When gallium aluminum nitride (Ga2AlN3) (P63mc) is calculated with r²SCAN, the energy relative to the P3m1 order with 33% unlike pairs is 0.037 meV/atom.